compound & space group & case & theory & remark & result & measured \\
\hline
Rb₃MgInSn₃ & P2₁/m & without spin polarization & DFT-r2SCAN & - & formation energy -0.31 eV/atom & - \\
Sr₄O₃ & Pmmm & - & DFT-r2SCAN & - & net magnetic moment 0.00 μB/atom & - \\
Ag₄PtSe₃ & P2₁/c & - & r²SCAN+rVV10 & - & volume 19.8 Å³/atom & - \\
ZnFeO₂ & Cm & - & r²SCAN+U & - & largest atomic moment 3.28 μB; magnetisation 0.00 T; lead of parallel spins over the best other order -71.5 meV per magnetic atom & - \\
Be₁₂Sb₄O₂₁ & Cmc2₁ & - & DFT-r2SCAN & - & volume 9.2 Å³/atom & - \\
PtGaTaTe₅ & C2/m & - & r²SCAN+rVV10 & the magnetic order is undecided & largest atomic moment 0.35 μB; magnetisation 0.02 T; size of the spin polarisation at Fermi level 16 %; lead of parallel spins over the best other order 0.0 meV per magnetic atom & - \\
Mg₂CrO₄ & Fd3̄m & - & DFT-r2SCAN & - & shear modulus 93 GPa; Young's modulus 236 GPa & - \\
CuAlS₂ & P4̄2m & - & DFT-HSE06 & - & theoretical least direct gap 3.37 eV & CuAlS2 (chalcopyrite, I-42d): band gap = 3.49 eV (direct) \\